Compound	Space group	Case	Theory	Result
tetragonal Fe2PtPdNi2	P4/mmm	-	r2SCAN	a-axis length 2.660 angstrom; c-axis lattice parameter 10.78 angstrom; ρ_calc 11.55 g/cm^3; mean nearest-neighbor separation 2.544 angstrom; minimum nearest-neighbour distance 2.491 angstrom
hexagonal ZrTa4C3	P63/mmc	Hf substituting for Zr, with 16.7% hafnium	r2SCAN	a-axis length 3.138 angstrom; c-axis lattice parameter 25.67 angstrom; average nearest-neighbor distance at the 12-coordinate dopant site 3.143 angstrom; ΔV_atom/V_atom -0.169 %